* As3 In2 Rb2 [C2/m, No. 12]: r2SCAN+rVV10 DOS at the Fermi level 0.091 per eV per atom